When an unsupported (110) nanosheet comprising 4 cationic layers of orthorhombic Pbcn-ZrO2 (planes indexed using lattice constants 5.0, 5.6, 5.2 Å, after adsorption of 2 H2O on each face of the 39 Å² cell) is calculated with r²SCAN+rVV10 (remark: not checked against measurements; the Pbcn crystal isn't quite a minimum; it may have no barrier to the lower form; sensitive to the arrangement of H; only metastable), the magnitude of the vacuum-level offset between the two faces is 0.00 eV and the ionisation potential shift relative to the clean slab (measured from the bulk valence band maximum, averaged over the two faces) is 0.34 eV.

When a freestanding 1.19-nm-thick (0001)-oriented thin film of cobalt [P6_3/mmc] (thickness 6 ML, temperature 300 K, current direction [1-100]) is calculated with DFT-PBEsol (remark: not checked against measurements; a lower magnetic state may have been missed), the width-normalised ballistic conductance for a chemical potential shift of -0.2 eV is 15.7 G₀/nm, the width-normalised ballistic conductance for a chemical potential shift of -0.1 eV is 16.6 G₀/nm, the width-normalised ballistic conductance for a chemical potential shift of +0.1 eV is 19.2 G₀/nm and the width-normalised ballistic conductance for a chemical potential shift of +0.2 eV is 20.0 G₀/nm.

When a Hf atom (in Cl3H2Hf2O3; bonded to 2 O and 3 Cl) of the adsorbed product of the step Hf-O-H* + HfCl4 → Hf-O-HfCl3* + HCl (earlier: HfCl4 binds at O-H and loses Cl as HCl, then H2O replaces the grafted group's Cl with OH, releasing HCl (three times)) on α-cristobalite SiO2(101) surface with 4.9 single silanol groups per nm² (adsorbate coverage of 0.61 per nm²) is calculated with r²SCAN ΔSCF on r²SCAN+rVV10 geometries (remark: its lab check passed, but had no case like this; its calibration, in a metal, may not carry over; the product may have lower forms; less sure for a transition metal in a compound), the Hf 4f7/2 XPS peak position on a binding-energy scale zeroed at the adsorbate-free surface's vacuum level and calibrated with one measured line is 22.99 eV.

We ran PBEsol on HSE06 geometries on a pair made of a Si vacancy and a F interstitial defect in 4H-silicon carbide (4H polytype, charge -2, spin 1/2, on the quasi-cubic site of Si, about Cs symmetry, nucleus: C with 4 Si at 1.86 to 1.90 Å, 2.86 Å from the atom with the most spin, mean of 2 alike) and found that its ¹³C isotropic hyperfine parameter a_iso is 12.0 MHz, its dipolar ¹³C hyperfine coupling constant T (A∥ = a_iso + 2T) is 3.82 MHz and its integrated spin magnetization in the atom's Voronoi volume is 0.035 electrons.

When gas-phase elimination of atomic chlorine from TaCl5(OH2)⁺ yielding TaCl4(OH2)⁺ is calculated with ωB97M-V//ωB97X-D3(BJ) (remark: not checked against measurements), the D(0 K) is 0.66 eV.

When interstitial B in a stack of orthorhombic Hf0.5Zr0.5O2 between TiN(111) electrodes with 5.6 more O per nm² (1.6 Å from the electrode's outer plane at interface 1, 6.3×10¹³ per cm²) is calculated with DFT (r2SCAN) (remark: one site in one model; the defect moves or rebonds away from this site; not checked against measurements), the formation energy at the electrode's Fermi level (against α-rhombohedral B) is 1.11 eV.

We ran DFT (r2SCAN) on a pair made of O-site F and an O vacancy in corundum (alumina) (charge +1, atom: O with 4 Al at 1.88 to 1.96 Å, 2.6 Å from the defect) and found that its ground-state q_Bader(O) is -1.68 e and its change in O Bader charge relative to the perfect crystal is -0.01 e.

When substrate-free 1L 2H-MoSe2 containing an intralayer Ti interstitial is calculated with r²SCAN+rVV10 (remark: the same atoms are lower as another defect; not checked against measurements), the binding energy of the free neutral atom to the sheet (positive if bound) is 2.47 eV.